Formula  Symmetry  System  Functional  Remark  Result
hexagonal ZrO  -  B substituting for O (B(O)), 1 in 18  BEEF-vdW  -  electronic DOS in a window of about ±0.4 eV centered on the Fermi energy 0.208 states/eV per atom
ScPt₂Si(110)  Cmcm  6.9 Å film  LDA  -  E_vac − EF 5.27 eV
Sc6Au5Ag  -  (010) film, about 7 Å thick ({110} on the underlying cubic axes), with Pd for the outermost Au  r²SCAN  doubtful  electronic DOS in a window of about ±0.2 eV centered on the Fermi energy 0.585 states/eV per atom
PtB(100)  I4/mmm  5.7 Å film  PBEsol  doubtful  electronic DOS in a window of about ±0.2 eV centered on the Fermi energy 0.258 states/eV per atom
Heusler YAg₂In  -  -  HSE06  -  calculated Eg 0.00 eV
LaPtAlSi2  I4mm  (100) surface, 8.7 Å film  BEEF-vdW  -  electronic DOS in a window of about ±0.2 eV centered on the Fermi energy 0.425 states/eV per atom
Ga₂Si₂O₇(110)  C2/m  9.7 Å film  HISS  -  calculated direct band gap 6.252 eV
Ta₂NbMoSe₈  P6̄m2  -  optB88-vdW  doubtful: it includes the strain energy of another functional's geometry  heat of formation -0.79 eV per atom
Sc₄AlN₃  P6₃/mmc  -  r²SCAN  -  heat of formation -1.75 eV per atom
Cu₂CdGeS₄(100)  I4̄2m  13.6 Å film  HSE12s  -  ionization potential (IP) 6.65 eV
Nb2WMo2S10  -  Re substituting for Mo (site 2 of 2) in a sheet, 1 in 4  PBEsol  -  E_vac − EF 5.87 eV
Cd₂HgO₃  Cm  neutral Cd vacancy (V(Cd)), 30-atom cell  LDA  -  calculated maximum gap around the Fermi energy 0.255 eV; calculated highest occupied to lowest unoccupied eigenvalue gap 0.000 eV
Cu₇Al₃(110)  C2/m  10.7 Å film  r²SCAN  -  electronic DOS in a window of about ±0.2 eV centered on the Fermi energy 0.310 states/eV per atom
Nb2Si  I4/mcm  (101) surface, 3.9 Å film  r²SCAN  -  electronic DOS in a window of about ±0.2 eV centered on the Fermi energy 0.814 states/eV per atom
Ir₄ZnSn₇  Immm  close pair  r²SCAN  -  closest separation of the Zn atom pair 3.030 Å
HfS3  P21/m  Ni substituting for S (site 3 of 3), 8.33% Ni  rVV10  -  lattice parameter a 5.131 Å; cell length b 3.619 Å; lattice parameter c 9.035 Å; average distance from the dopant site to its 4 nearest neighbors 2.699 Å; change in average atomic volume -0.938 %
Hf₅CN₄  C2/m  -  PBEsol  -  electronic DOS in a window of about ±0.2 eV centered on the Fermi energy 0.277 states/eV per atom; G_VRH 176.5 GPa; polycrystalline Young's modulus (Hill) 436.3 GPa; Hill-averaged Poisson ratio 0.236; polycrystalline longitudinal sound velocity 6.090 km/s; aggregate shear-wave velocity VS 3.580 km/s
MnCoFe₆Ni₁₆  Cmmm  -  PET-OMat-S (machine-learned potential)  -  heat of formation -0.06 eV per atom
CaSc₂MoO₆  R3  H substituting for O (H(O)) (4-fold site), 1 in 24  HISS  -  calculated highest occupied to lowest unoccupied eigenvalue gap 2.594 eV; total magnetic moment per cell 9 μ_B; max. atomic spin moment ms 1.929 μ_B
TaWN  P3m1  neutral N vacancy, 27-atom cell  PBEsol  -  electronic DOS in a window of about ±0.4 eV centered on the Fermi energy 0.512 states/eV per atom
Ca₂Ta₂O₇(110)  C2/m  10.9 Å film  HSE06  -  calculated Eg 5.65 eV
TiNbAl₆(010)  C2/m  5.7 Å film  r²SCAN  -  specific surface energy 2.08 J/m²
TaW₃Mo₄  Pmmm  vanadium substituting for W (site 2 of 2), 1 in 12  PBEsol  -  electronic DOS in a window of about ±0.4 eV centered on the Fermi energy 0.479 states/eV per atom
Cr3Si-type Mo₃Pt  -  -  MS0  -  electronic DOS in a window of about ±0.4 eV centered on the Fermi energy 0.998 states/eV per atom